DFT results

Compound & Symmetry & Functional & Remark & Result \\
\hline
Ca3Sb & #12 & r2SCAN & the magnetic order is undecided & net spin moment 0.02 μB/atom \\
BaGdO & I4/mmm & r2SCAN & - & net spin moment 0.12 μB/atom \\
Cs2NaInBi2 & #72 & HSEsol & - & formation energy from the elements -0.51 eV atom⁻¹ \\
NiCoSnO5 & #14 & r2SCAN+U+rVV10 & - & energetic preference for ferromagnetism over the lowest-lying alternative ordering 70 meV per magnetic atom \\
VOSe & #11 & r2SCAN+rVV10 & - & formation energy from the elements -1.67 eV atom⁻¹ \\
Y3B & #166 & r2SCAN & - & formation energy from the elements -0.17 eV atom⁻¹ \\
CaLuAgTe3 & #160 & an optimally tuned hybrid (PBE-based) & - & short-range HFX fraction α_SR (tuned) 36.9 %; spread Ω of the Wannier function used in the optimal tuning 3.16 Å² \\
PbMnZrO5 & #137 & r2SCAN+U+rVV10 & - & formation energy from the elements -2.46 eV atom⁻¹ \\
Fe5In3O12 & #162 & r2SCAN+U & - & formation energy from the elements -1.76 eV atom⁻¹ \\
Sr3VSb3 & P21/c & r2SCAN & - & calculated density 4.62 g cm⁻³; energy relative to the most stable decomposition products 106 meV/atom; E_coh 3.46 eV atom⁻¹ \\
LaMnNi2 & #115 & r2SCAN & - & formation energy from the elements -0.27 eV atom⁻¹ \\
YMo2N5 & Pbcn & r2SCAN & - & average volume per atom 16.9 Å^3/atom \\